Calculated properties

With HISS, we obtain for HfVGa intermetallic (P4/nmm) a calculated band gap of 0.00 eV.
With vdW-DF3-opt2, we obtain for TiV6Mo5 (Cmmm) a density of states within about 0.4 eV of the Fermi level of 1.115 states/eV per atom.
With LDA, we obtain for Al$_\text{Ge}$ in a sheet of germanium selenide (11.1% Al substitution) a calculated widest gap near the Fermi level of 1.648 eV and a calculated gap between filled and empty levels of 0.000 eV.
With GGA-PBEsol, we obtain for neutral V$_\text{N}$ (next to 1 Al and 3 Ga) in Ga$_4$Al$_3$N$_3$P$_4$ (Cm) (periodic cell with 42 atoms) (remark: doubtful) a net spin moment of the cell of 0.116 μB and a largest spin moment on one atom of 0.007 μB.
Calculations on Bi$_\text{Sb}$ in Ni$_2$AuInSb (nickel gold indium antimonide) (P3m1) (site fraction 1/6) with MACE-MPA-0 (machine-learned potential) yield a substitution energy of 0.66 eV.
With r2SCAN+rVV10, we obtain for a (100)-oriented surface of CsNaSb (cesium sodium antimonide) (I4/mmm) (t$_{film}$ = 5.5 Å) a work function of 1.69 eV.
With r²SCAN, we obtain for a (110)-oriented surface of RhNiZn$_2$ intermetallic (Fm$\bar{3}$m) (t$_{film}$ = 4.1 Å) a density of states within about 0.2 eV of the Fermi level of 0.925 states/eV per atom.
With r²SCAN, we obtain for neutral V$_\text{Ti}$ (site 2 of 2) in HfTi$_2$SiO$_8$ (Imm2) (48-atom simulation cell, with respect to the elemental phases) (remark: doubtful: the cell's symmetry or starting geometry may have kept it from a lower structure) a formation energy of 14.84 eV.